Computed values

Formula	System	Functional	Hole conductivity effective mass (directional harmonic mean) [m₀]
LiNbCl6	sheet	r²SCAN	2.235